crystal  symmetry  system  functional  remark  magnetic moment [Bohr magnetons per atom]
Sc₈Mn₃SnN₂  Amm2  -  HISS  -  0.62
Cr₂Co₃  I4/mmm  -  PBEsol  doubtful  0.09
Ti3RuCoCu  I4/mmm  I4/mmm order with 100% unlike pairs  MS-PBEl  -  0.10
RuIrCo6  Pmm2  -  PBEsol  -  1.04